Calculated properties

Au17InAl18S36 in Amm2 | B3LYP | net magnetic moment 0.00 μB/atom
HfNi5Pt5ZnAl8 in I-4 | r2SCAN | net magnetic moment 0.00 μB/atom
Cu$_3$Se in I-43d | r2SCAN | net magnetic moment 0.00 μB/atom
TaN in P6$_3$/mmc | PBEsol | net magnetic moment 0.00 μB/atom
KB$_4$O$_6$ in P-3 | r2SCAN | net magnetic moment 0.00 μB/atom
Ti$_8$MoC$_6$Sb$_2$ in Cm | r2SCAN | net magnetic moment 0.00 μB/atom
KIrO$_2$ in R-3m | r2SCAN | net magnetic moment 0.00 μB/atom
CsKNaPO$_4$ in P2$_1$3 | r2SCAN | net magnetic moment 0.00 μB/atom
Lu3MgAs3Te in P-3m1 | r2SCAN+rVV10 | net magnetic moment 0.00 μB/atom
Mg14ZnSn in P-6m2 | r2SCAN | net magnetic moment 0.00 μB/atom
CoNi$_8$Cu$_6$ in P-3m1 | r2SCAN (remark: the magnetic order is undecided) | net magnetic moment 0.50 μB/atom
ThMo$_4$Ge$_2$ in Pnnm | r2SCAN | net magnetic moment 0.00 μB/atom
NiSc3O6 in P-1 | r2SCAN (remark: the magnetic order is undecided) | net magnetic moment 0.10 μB/atom
AcMo$_6$Se$_8$ in R-3 | r2SCAN (remark: the magnetic order is undecided) | net magnetic moment 0.06 μB/atom
Mg$_5$S$_6$ in R-3m | HSE06 | net magnetic moment 0.00 μB/atom
Zr$_3$Os$_2$Cd$_2$ in I4/mmm | r2SCAN | net magnetic moment 0.00 μB/atom